reduced-density amorphous InGaZnO4 (ρ = 5.24 g cm⁻³), O atom (neighbours Ga at 1.83 Å (which has 4 O), Ga at 1.89 Å (5 O), Ga at 1.95 Å (5 O)), pristine, quenched model 1
functional: r²SCAN ΔSCF
remark: not checked against measurements; a learned potential made the glass
core-level O 1s binding-energy shift (relative to its element's mean in the defect-free film): 0.22 eV

α-cristobalite SiO2(101) slab terminated by 4.9 single Si–OH groups per nm² of surface, etch step (*O)3Ge(OH) + HF(g) + H2O(g) → (*O)3GeF + H2O(g) + H2O(g) (HF replacing OH, with H2O as the proton's relay; Ge in place of the reacting Si atom), 1.63 nm² supercell
functional: HSE06-D3(BJ)//r²SCAN+rVV10
remark: r2SCAN+rVV10 missed its lab check on barriers; a lower path may exist
activation barrier (from the adsorbed state): 0.84 eV
transition-state energy (relative to the separated reactants): -0.42 eV
reverse barrier (from the adsorbed products): 0.70 eV
overall barrier (largest rise from any state to a later one, desorption included): 1.18 eV